First-principles data

- orthorhombic beryllium silicon nitride, +0.8% biaxial strain in the (001) plane: EV93 calculated bandgap 5.6 eV
- Mg2ScPd (F-43m): PBEsol calculated bandgap 0.0 eV